Simulation summary

We ran MACE-MPA-0 (machine-learned potential) on BiSnMn [No. 69] (-2.25% biaxial strain in the (010) plane, other dimensions held) and found that its strain energy E_s is 8.986 meV/atom and its avg. in-plane stress (+ = tension) is -3.034 GPa. We ran r2SCAN+rVV10 on Al2Ru [No. 139] and found that its mean atomic volume is 14 Å^3/atom. We ran PET-OMAD-S (machine-learned potential) on AlCu2Ag [No. 160] and found that its K_0 is 128 GPa. When Sn3N4 (tritin tetranitride) [No. 220] (at 15 GPa) is calculated with PBEsol, the hole effective mass (harmonic mean over directions) is 0.780 m0. When TaSrO3 [No. 221] (on the lattice of BaTaO3) is calculated with MACE-MPA-0 (machine-learned potential), the K_0 is 138 GPa. We ran PET-OMAD-S (machine-learned potential) on ordered NbS1.5Se0.5 [No. 164] (remark: doubtful: it includes the strain energy of another functional's geometry) and found that its heat of formation is -1.1 eV atom⁻¹. We ran PET-OMat-S (machine-learned potential) on Zr4NbN5 [Immm] and found that its K_0 is 249 GPa. When an ultrathin sheet of Zn2PI (on the lattice of Zn2PBr) is calculated with PBEsol+D3(BJ) (remark: doubtful), the ionization energy is 3.5 eV.